Computed values

We ran r²SCAN on orthorhombic triiron boride (Pnma) and found that its Fe 3d projected DOS at the Fermi level (states/eV per Fe atom) is 0.46 and its B 2p projected DOS at the Fermi level (states/eV per B atom) is 0.15.
When BaYPt (P4/nmm) is calculated with r²SCAN, the interband imaginary permittivity ε″ at 3 eV is 7.0 and the interband imaginary permittivity ε″ at 5 eV is 6.9.
We ran r²SCAN on orthorhombic ZrInCoS3 (Cmcm) and found that its mean local plus induced spin moment per Co atom is 1.92 Bohr magnetons.
When orthorhombic AgYEuTe3 (Cmcm) is calculated with r²SCAN+rVV10, the a-axis electron effective mass is 0.39 m0, the m_e* along c is 1.1 m0 and the electron effective mass along b is 1.7 m0.
When RbPbSbBr6 (P312) is calculated with r²SCAN+rVV10 shifted to the HSE06 gap, the ordinary index n_o at 589 nm (E ⊥ c) is 2.18 and the refractive index along the c axis at 589 nm is 2.15.
When RbKPuCl6 (P-31c) is calculated with r²SCAN+rVV10 shifted to the HSE06 gap, the RI (long-wavelength limit) is 1.64, the ion-clamped dielectric constant is 2.69, the real refractive index (589 nm) is 1.67, the Δn (long-wavelength limit) is 0.040, the birefringence at a wavelength of 589 nm is 0.047 and the ν_d is 26.
When ScGa (Cmcm) is calculated with r²SCAN, the mean Bader effective charge Q_B of Sc is 1.50 e and the mean Bader effective charge Q_B of Ga is -1.50 e.
When hexagonal Ga9Rh2Ca (P6/mmm) is calculated with r²SCAN, the real part ε_1 of the complex permittivity for 633 nm light is 1.2 and the imaginary part of the relative permittivity at 633 nm is 42.
We ran r²SCAN on hexagonal MnNb6As2 (P-62m) (remark: metallic, and in good metals electrons carry most of the heat) and found that its ratio of bulk to shear moduli (K/G) is 2.16, its longitudinal wave velocity is 5.90 km s⁻¹, its v_t is 3.16 km s⁻¹, its average speed of sound is 3.52 km s⁻¹, its T_D is 411 K and its minimum lattice contribution to the thermal conductivity is 1.0 W/(m·K).
When MnSnRuO6 (P42nm) is calculated with r²SCAN+U, the ab-plane hole mass is 3.2 m0 and the c-axis hole mass m_h,c is 0.63 m0.
When tetragonal Mn2CrV3 (P4/mmm) is calculated with r²SCAN, the mean Bader effective charge Q_B of V is 0.57 e, the mean Bader effective charge Q_B of Cr is -0.40 e and the mean Bader effective charge Q_B of Mn is -0.66 e.
When NaBa3Os2O9 (P63/mmc) is calculated with r²SCAN, the mean local plus induced spin moment per Os atom is 1.49 Bohr magnetons.